Mg₂O₃Zn [Immm, #71] by r2SCAN+rVV10 → E_f -2.55 eV per atom
AsSe2 [C2] by DFT-r2SCAN → TDDFT reflectance at 58.4 nm 8.5 %, TDDFT reflectance at 30.4 nm 0.21 %, TD-DFT optical penetration depth δp at λ = 58.4 nm 23.1 nm, TD-DFT optical penetration depth δp at λ = 30.4 nm 77.0 nm
SSb₂ [P2₁/m, #11] by r2SCAN+rVV10 → E_f -0.05 eV per atom
AuPrSb₂ [P4/nmm, #129], (102) facet by r2SCAN+rVV10 → E_surf 0.90 J/m^2